Within r2SCAN+rVV10, NpO3F (space group Cmcm) is found to have a net spin moment of 0.0 μB/atom.